Computed values

W3TaS2Se4Te2 (P3m1), ordered, space group P3m1, 0% unlike pairs by HSE06+D3(BJ) -> calculated VBM–CBM gap 0.00 eV
PtCo3Ga4 (R3), using the PtPd3Ga4 cell parameters by DFT (r2SCAN) -> calculated VBM–CBM gap 0.00 eV
Ta4Ir5P5 (I-4), at a pressure of 4 GPa by PBE0-1/3 -> calculated VBM–CBM gap 2.87 eV
Sb2CrO2S3 (I4/mmm), FM ordering by HISS -> calculated VBM–CBM gap 0.00 eV